formula & symmetry & method & result & observed \\
\hline
Ca3Hf2ZrN6 & C2/m & GGA-PBEsol & volume per atom 12.8 Å^3/atom & - \\
CuAu-ordered InCuS2 & - & mTASK & mh* (harmonic average over directions) 0.440 m₀ & InCuS2 (roquesite, I-42d): hole mass 1.3 m_e (Hall effect) \\
CaYTeSe & Cm & GGA-PBEsol & volume per atom 26.5 Å^3/atom & - \\
Y3GaN & Pm-3m & LDA & ΔHf -1.20 eV atom⁻¹ & - \\